First-principles data

We ran LAK ΔSCF on r²SCAN geometries on an In atom (with a share of the trapped electrons; neighbours O at 2.05, 2.19, 2.25 and 2.27 Å; nearest metal Zn at 2.93 Å; 1.76 Å from the defect) at an O vacancy (charge 0; the missing O was bonded to 2 In and 1 Zn; nearest metals Zn at 1.7 Å, In at 1.8 Å, In at 2.3 Å, Ga at 3.2 Å and Ga at 3.2 Å) in amorphous InGaZnO₄ cooled from the melt at 270 K/ps (remark: not checked against measurements; a learned potential made the glass) and found that its core-level In 3d binding-energy shift (relative to its element's mean in the defect-free film) is -0.79 eV.